W3NiB3 (Cmcm)
functional: DFT (r2SCAN)
D_calc: 14.85 g cm⁻³
ΔE vs. competing phases: -8 meV/atom
atomization energy per atom: 7.17 eV/atom
N(E_F): 0.28 per eV per atom

InTeSe (No. 14)
functional: r2SCAN+rVV10
D_calc: 5.80 g cm⁻³
ΔE vs. competing phases: 105 meV/atom
atomization energy per atom: 3.01 eV/atom